Simulation summary

According to r2SCAN, a neutral V_Sn center (site 2 of 4) in trigonal Sn4Ge11Si (P3m1) (calculated in a cell of 48 atoms) has an average outward breathing displacement of the defect's nearest neighbours of -0.567 Å and a maximum host-atom displacement of 0.579 Å.